Computed values

Q: What does r2SCAN give for monoclinic Y3Ru4Bi (C2/m)?
A: The unit-cell parameter a is 8.260 Å, the unit-cell parameter b is 4.771 Å, the cell length c is 8.216 Å, the crystal density is 9.576 g/cm^3, the average nearest-neighbor distance ⟨d_NN⟩ is 2.843 Å and the average distance from Bi to its 8 nearest neighbors is 2.894 Å.

Task: estimate the r2SCAN result for the (110) surface of AgTeSe4 (P2/c) (11.9 Å film).
Answer: electronic density of states near the Fermi level (within about 0.2 eV) 0.401 states/eV per atom

Task: estimate the HSE06 result for a neutral N vacancy (site 5 of 5) in In4AlN5 (Cm) (30-atom cell).
Answer: theoretical max. energy gap near E_F 1.971 eV and theoretical energy gap between occupied and unoccupied states 0.000 eV

Task: estimate the vdW-DF3-opt1 result for trigonal Mg3Y3AuAgCu (P3).
Answer: electronic density of states near the Fermi level (within about 0.4 eV) 0.814 states/eV per atom

Q: What does LDA give for a monoclinic Ag4In5(100) slab (C2/m) (slab thickness = 15.0 Å) (remark: doubtful: it includes the strain energy of another functional's geometry)?
A: The γ_surf is 0.83 J m⁻².

Task: estimate the HSE06 result for a trigonal PtAg2(10-11) slab (P-3m1) (slab thickness = 9.2 Å) (remark: doubtful: it includes the strain energy of another functional's geometry).
Answer: γ_surf 1.28 J m⁻²

Q: What does PET-OMAD-S (machine-learned potential) give for monoclinic Mg2Hf2Pt4SbAs3 (C2)?
A: The B_0 is 116 GPa.

Q: What does TASK give for a tetragonal GeSi3(110) slab (I-42d) (H-terminated 3.9 Å slab)?
A: The ionization energy is 5.18 eV.